Compound; Symmetry; System; Method; Remark; Result
Co2Fe4Ti7; C2/m, No. 12; -; DFT (r2SCAN); doubtful; "density of states within about 0.4 eV of the Fermi energy 0.909 states/eV per atom; electron spin polarization in an energy window around EF 1.22 %; largest single-site spin moment (m_max) 2.346 μ_B"
AlCo4Ti3; P4/mmm, No. 123; -; v2-sregTM; -; "density of states within about 0.4 eV of the Fermi energy 0.506 states/eV per atom; electron spin polarization in an energy window around EF 76.50 %; largest single-site spin moment (m_max) 0.989 μ_B"
MgY3N; Pm-3m; neutral N vacancy, 40-atom cell; vdW-DF3-opt2; -; density of states within about 0.4 eV of the Fermi energy 0.930 states/eV per atom
L12 FePt3; Pm-3m, No. 221; Si substitutional on Fe, on 1 of 8 sublattice sites; DFT (PBEsol); not the ground state; "density of states within about 0.4 eV of the Fermi energy 1.052 states/eV per atom; electron spin polarization in an energy window around EF -35.43 %; total spin moment per cell 30.05 μ_B; largest single-site spin moment (m_max) 3.207 μ_B"
RuSn2; I4/mcm; Ti substituting for Sn, 1 in 16; DFT (PBEsol); -; density of states within about 0.4 eV of the Fermi energy 0.644 states/eV per atom
Sr4Mg3; Cmmm; -; HISS; -; density of states within about 0.4 eV of the Fermi energy 0.869 states/eV per atom
Al5Ti2; P-1, No. 2; neutral antisite Al on the Ti sublattice, simulation box of 28 atoms; DFT (PBEsol); -; density of states within about 0.4 eV of the Fermi energy 0.582 states/eV per atom
Ni2Rh5; I4/mmm, No. 139; neutral Rh vacancy (site 2 of 3), simulation box of 35 atoms; DFT (PBEsol); -; "density of states within about 0.4 eV of the Fermi energy 1.550 states/eV per atom; electron spin polarization in an energy window around EF -10.98 %; total spin moment per cell 5.731 μ_B; largest single-site spin moment (m_max) 0.484 μ_B"
InNi2Sn; Pmm2, No. 25; Ag substitutional on Ni (site 1 of 4), on 1 of 12 sublattice sites; DFT (PBEsol); doubtful: the average over energy may be far from the value at the Fermi level itself, and can even change the other way; density of states within about 0.4 eV of the Fermi energy 0.518 states/eV per atom
HfTe4Ti; P-3m1, No. 164; -; rev-vdW-DF2; -; density of states within about 0.4 eV of the Fermi energy 0.450 states/eV per atom
Co2Pt; P-3m1; Cu substituting for Pt, 11.1% Cu; DFT-LDA; -; "density of states within about 0.4 eV of the Fermi energy 1.059 states/eV per atom; electron spin polarization in an energy window around EF -48.82 %; total spin moment per cell 32.48 μ_B; largest single-site spin moment (m_max) 1.734 μ_B"
AlMg6Zn; P3m1, No. 156; -; mTASK; -; density of states within about 0.4 eV of the Fermi energy 0.305 states/eV per atom
Hf5In3; Cmmm, No. 65; -; hybrid DFT (HSE06); -; density of states within about 0.4 eV of the Fermi energy 0.594 states/eV per atom
Mg10Ag12CdPb; C2/m; -; HSE12s; -; density of states within about 0.4 eV of the Fermi energy 0.254 states/eV per atom
TaS2; R-3m; Zn substituting for Ta, 12.5% Zn; optB88-vdW; doubtful; density of states within about 0.4 eV of the Fermi energy 0.379 states/eV per atom
Ba3O9TaZr2; P-3m1, No. 164; Cl substitutional on O (next to 2 Zr), on 1 of 18 sublattice sites; DFT (PBEsol); -; density of states within about 0.4 eV of the Fermi energy 0.211 states/eV per atom
Pt3In2; P63/mmc; Ge substituting for In (site 1 of 3), 1 in 16; DFT (r2SCAN); -; density of states within about 0.4 eV of the Fermi energy 0.211 states/eV per atom
As3SSc8Te4; R-3m, No. 166; neutral H interstitial defect, simulation box of 32 atoms; vdW-DF3-opt2; -; density of states within about 0.4 eV of the Fermi energy 0.459 states/eV per atom
PuRu2Si2; I4/mmm, No. 139; -; PBEsol+SOC; -; "density of states within about 0.4 eV of the Fermi energy 1.430 states/eV per atom; largest single-site spin moment (m_max) 4.454 μ_B; maximum magnitude of the site-projected orbital moment 2.585 μ_B"
In2Sc9Zr; P4/mmm, No. 123; Hf substitutional on Sc (site 1 of 4), on 1 of 18 sublattice sites; HISS; -; density of states within about 0.4 eV of the Fermi energy 0.901 states/eV per atom
CaAgAl6; P4/mmm; Pb substituting for Al (4-fold site), 1 in 24; HSEsol+SOC; -; density of states within about 0.4 eV of the Fermi energy 0.227 states/eV per atom
NiAs-type PtSn; P63/mmc, No. 194; -; DFT (PBEsol); -; density of states within about 0.4 eV of the Fermi energy 0.333 states/eV per atom
Au2CaZn5; Immm, No. 71; neutral antisite Au on the Zn sublattice (10-fold site), simulation box of 24 atoms; vdW-DF-C09; -; density of states within about 0.4 eV of the Fermi energy 0.368 states/eV per atom
Ga3IrScSn2Y2; Amm2, No. 38; -; DFT (PBEsol); -; "density of states within about 0.4 eV of the Fermi energy 0.345 states/eV per atom; Hill-averaged shear modulus GH 53.32 GPa; VRH-averaged elastic modulus E 133.1 GPa; highest zone-center phonon frequency of the computed cell 226.3 1/cm; Poisson's ratio (Voigt–Reuss–Hill average) 0.248; longitudinal wave speed cL in a polycrystal 4.523 km s⁻¹"